First-principles data

Task: estimate the DFT (PBEsol) result for a (110) slab of CdSe (approximately 8 Å thick, with S on the outermost Se sites).
Answer: ionization potential (IP) 5.25 eV

Q: What does r²SCAN+D3(BJ) give for a freestanding sheet of CuSnO2 (P4mm, no. 99) (4L) (remark: doubtful)?
A: The N(E) within ~0.2 eV of EF is 0.326 states/eV per atom.

Task: estimate the DFT-LDA result for a freestanding sheet of BN (Fmm2, no. 42) (1L).
Answer: average electron effective mass 0.93 m₀

Q: What does DFT (PBEsol) give for ScVSi2S2 (P4mm, no. 99)?
A: The cell volume per atom is 14.9 Å³ per atom.

Q: What does DFT (PBE) give for the neutral P vacancy (site 5 of 7) in InAl6P7 (Cm, no. 8) (42-atom supercell, elemental reference states) (remark: doubtful: it includes the strain energy of another functional's geometry)?
A: The defect formation enthalpy ΔHf is 4.12 eV.

Task: estimate the DFT (PBEsol) result for SnGeSi8 (P1).
Answer: B0 84 GPa

Q: What does r2SCAN meta-GGA give for the neutral N vacancy (next to 1 Al and 3 Sc) in ScAl2N3 (P63mc, no. 186) (calculated in a cell of 48 atoms)?
A: The average outward relaxation of the first-neighbor shell around the defect is -0.058 Å and the maximum change in position of a host atom is 0.087 Å.

Task: estimate the DFT (PBEsol) result for a neutral Rh vacancy (site 2 of 2) in Rh5PtB6 (R32) (24-atom cell).
Answer: average outward relaxation of the first-neighbor shell around the defect 0.038 Å and maximum change in position of a host atom 0.090 Å